DFT results

N12-SX gives the (100) facet of ordered CdS0.5Se0.5 [Pmmn, #59] (film thickness 7.8 Å) (remark: doubtful: this k-mesh is coarse for a metal) a VBM depth below vacuum of 5.46 eV.

r2SCAN predicts that a neutral Te-on-Sn antisite in a sheet of Sn2TeSe6 (27-atom cell) has a VBM depth below vacuum of 5.81 eV.

r2SCAN gives the (010) facet of Ba2GeO2S2 [P2_1/m, #11] (film thickness 15.3 Å) a VBM depth below vacuum of 5.85 eV.

LDA gives the (010) facet of AlGa5P4As2 [Cm, #8] (film thickness 5.8 Å) a VBM depth below vacuum of 5.65 eV.

r2SCAN gives the (100) facet of InBiSe3 [Pnma, #62] (film thickness 9.8 Å) a VBM depth below vacuum of 6.28 eV.

r2SCAN+D4 predicts that a free-standing 2D crystal of 12H-CdI2 [P-3m1, #164] (2 monolayers) has a VBM depth below vacuum of 6.66 eV.

HSE06 gives the (11-20) facet of Cu2YLaO4 [P-3m1, #164] (film thickness 5.5 Å) a VBM depth below vacuum of 4.48 eV.

r2SCAN gives the (010) facet of Si3Ge2Sn [Cm, #8] (d_slab = 8.0 Å, hydrogen termination) a VBM depth below vacuum of 4.70 eV.

r2SCAN predicts that the (100) surface of AgGaS2 [Pmn21] (5.8 Å film) has a VBM depth below vacuum of 6.07 eV.

sX-LDA gives the (11-20) facet of Sn2PbS3 [P-3m1, #164] (film thickness 8.2 Å) a VBM depth below vacuum of 4.75 eV.

WC gives the (100) facet of Al2In3As4Sb [Imm2, #44] (film thickness 8.5 Å) a VBM depth below vacuum of 4.85 eV.

HSEsol predicts that the (010) facet of ordered Bi2S1.5Se1.5 [Pmc2_1, #26] (film thickness 11.5 Å) has a VBM depth below vacuum of 6.01 eV.